formula & system & theory & remark & result \\
\hline
a free-standing (001) film of 2 cation layers cut from polar orthorhombic (Pca21) ZrO2 & polar axis c, with 2 × (O replaced by 2 F) on each face per 27 Å² cell, faces named by its polarization as cut & r2SCAN+rVV10 & not checked against measurements; the film left that phase as it relaxed, and what it became depends on the search & d_1,2 (cation layers numbered from the P+ surface) 2.821 Å \\
unsupported (101) nanosheet comprising 8 cationic layers of orthorhombic Pca21-HfO$_{2}$ & polar along c, peroxide formed by adding 1 O to each face of the 36 Å² cell & r2SCAN+rVV10 & not checked against measurements; it may have no barrier to the lower form; only metastable & d_1,2 (cation layers numbered from the P+ surface) 1.478 Å; d_2,3 (cation layers numbered from the P+ surface) 1.965 Å; d_3,4 (cation layers numbered from the P+ surface) 1.734 Å; d_4,5 (cation layers numbered from the P+ surface) 1.830 Å; d_5,6 (cation layers numbered from the P+ surface) 1.857 Å; d_6,7 (cation layers numbered from the P+ surface) 1.909 Å \\